First-principles data

transition-state theory on r2SCAN+rVV10 gives H2 adsorbed on amorphous SiO2 with 4.1 OH per nm², carrying the product of O-H* + RuCp2 → O-Ru(C5H5)* + CpH (1.45 nm² cell) (remark: not checked against measurements; one patch of a glass that a learned potential made; the precursor's own reaction is doubtful; the slab has a lower form) an activation energy for molecular desorption from the Arrhenius equation at 250 °C of 0.29 eV, a log10 of the frequency factor for molecular desorption in s⁻¹ at 250 °C of 15.2, a common logarithm of k_des in s⁻¹ for the molecularly adsorbed species leaving intact at 150 °C of 11.8, a common logarithm of k_des in s⁻¹ for the molecularly adsorbed species leaving intact at 250 °C of 12.4 and a common logarithm of k_des in s⁻¹ for the molecularly adsorbed species leaving intact at 350 °C of 12.9.
PBEsol on HSE06 geometries predicts that a nitrogen atom occupying an oxygen lattice site (N_O) in magnesium monoxide (charge +1, spin 1, about D3d symmetry, nucleus: Mg with 5 O at 2.01 to 2.10 Å and 1 N at 2.22 Å, 2.22 Å from the atom with the most spin, mean of 6 alike) has a CQ(²⁵Mg) of 0.31 MHz and a ∫(ρ↑ − ρ↓) dV over the atom's Voronoi cell of 0.010 electrons.
DFT (r2SCAN) predicts that amorphous In2O3 containing one interstitial O2 molecule (at a site beside a void where it rests at charge 0 as a triplet O2 molecule, with O bonded to no metal, and O bonded to no metal, Fermi level at the conduction band minimum, against O2 gas) (remark: a learned potential made the glass; not checked against measurements, and a related check on crystals missed; without dispersion; one site in one model; in a larger cell the conduction band may take its electrons; includes a lasting rearrangement of the glass) has an E^f (q = -2) of 1.11 eV.
HSE06-D3(BJ)//r2SCAN+rVV10 gives the reaction H2(g) + Cl* → H* + HCl(g) (exchange with a surface group; the two bonds swap partners) at a surface Si atom on Cl-passivated Si(001)-(2×1) with −3.0% biaxial in-plane strain (2.22 nm² cell) (remark: not checked against measurements) a ΔE‡ (from the adsorbed state) of 2.15 eV, a ΔETS with reactants at infinite separation as reference of 2.10 eV and a reverse reaction barrier relative to the adsorbed product state of 1.57 eV.
harmonic transition-state theory on rev-vdW-DF2 gives CH2OH* → HCHO* + H* on Al/Ir-terminated IrAl(110) (remark: this method missed its lab check on barriers) a log₁₀ of the forward rate constant kf (s⁻¹) at 200 °C of 9.6, a log₁₀ of the forward rate constant kf (s⁻¹) at 300 °C of 10.1, a log₁₀ of the forward rate constant kf (s⁻¹) at 400 °C of 10.5 and a log10 kb (s⁻¹ per site, unit coverages) at 300 °C of 5.9.
transition-state theory on HSE06-D3(BJ)//r2SCAN+rVV10 predicts that the reaction O-H* + HfCp(NMe2)3 → O-Hf(C5H5)(NMe2)2* + HNMe2 (HfCp(NMe2)3 = (cyclopentadienyl)tris(dimethylamido)hafnium) at a full inhibitor layer of butyl(dimethylamino)dimethylsilane (bound by SiMe2(nBu)(NMe2) + H* → SiC6H15* + C2H7N; 2.5 per nm²) on amorphous HfO2 with 6.7 OH per 100 Å² of surface (1.19 nm² cell, gas at 10 Pa) (remark: not checked against measurements; from a constrained structure, not a true saddle; one patch of a glass that a learned potential made; with estimated vibrations) has a log10(k/s⁻¹) from the adsorbed state at 250 °C of -54.7.
HSE06 ΔSCF gives a Si atom (bonded to 1 H at 1.49 Å, 1 O at 1.63 Å and 2 Ge at 2.36 Å; 0.4 Å into the Si0.75Ge0.25 from the Si0.75Ge0.25/SiO2 interface at the channel's lower face) in a stack of HfO2 with an interfacial layer of SiO2 on Si0.75Ge0.25(001) strained to match silicon (remark: atoms' shifts narrowly missed their lab check; one small model of the interface; the alloy is an ordered stand-in; the frozen core made Si's shifts 12% too large in test molecules) a Si 2p core-level shift with respect to the mean binding energy in the Si0.75Ge0.25 interior of 1.06 eV.
r2SCAN+rVV10 predicts that the band of the Si-H stretch of SiH bonded to three C (12 modes per cell) on 4H-SiC(0001) with one Si–H bond at every outermost Si atom (1.0 nm² cell) has a lowest harmonic frequency in the band of 2172 cm^-1 and an upper end of the band's harmonic frequency range of 2204 cm^-1.
HSE06 on r2SCAN geometries predicts that a Zn atom (bonded to 4 O; to 5 O without the defect; 3.66 Å from the defect) at interstitial H (charge +1; as a hydroxyl; nearest metals Zn at 2.2 Å, Zn at 2.5 Å, In at 2.6 Å, In at 2.7 Å and Ga at 2.9 Å) in amorphous In-Ga-Zn oxide (In:Ga:Zn = 5:1:6) (remark: such values missed their lab check; a learned potential made the glass) has a QCC C_Q for Zn-67 of 22.7 MHz.
DFT (r2SCAN) predicts that an O atom (bonded to 2 In and 2 Zn; 2.81 Å from the defect) at an O vacancy holding two H (charge 0; as two H on metals; the missing O was bonded to 3 In and 1 Zn; nearest metals In at 1.9 Å, In at 2.5 Å, In at 2.5 Å, Zn at 2.6 Å and In at 3.6 Å) in amorphous In-Ga-Zn oxide (In:Ga:Zn = 5:1:3) (remark: such values missed their lab check; a learned potential made the glass) has a C_Q(¹⁷O) of 2.03 MHz and a quadrupolar asymmetry of 0.88.
DFT-PBEsol predicts that (Ga, Nb) co-doped monoclinic ZrO2 (P21/c) with 3.12% Ga and 3.12% Nb on the cation sites (stress-free, one quasi-random Zr30GaNbO64 cell) (remark: not checked against measurements) has an energy relative to the polar orthorhombic Pca2_1 phase of -51.8 meV per formula unit.
HSE06 on r2SCAN geometries gives a Ga atom (bonded to 4 O; 3.97 Å from the defect) (the higher in coupling of 2 such) at an O vacancy holding one H (charge -1; as H on metal; the missing O was bonded to 4 Zn; nearest metals Zn at 1.5 Å, Zn at 1.7 Å, In at 2.1 Å, Zn at 2.7 Å and Zn at 3.3 Å) in amorphous indium gallium zinc oxide with an atomic ratio of In:Ga:Zn = 1:1:4 (remark: such values missed their lab check; a learned potential made the glass; it may ionize in a larger cell; metals trap two of the electrons, and in HSE06 such forms are almost never as stable as charge +1) a ⁷¹Ga quadrupolar coupling constant C_Q of 15.9 MHz.